First-principles data

MgPt4Hg3 (I4/mmm)
functional: r²SCAN
shear modulus G: 45 GPa
Young's modulus of elasticity: 124 GPa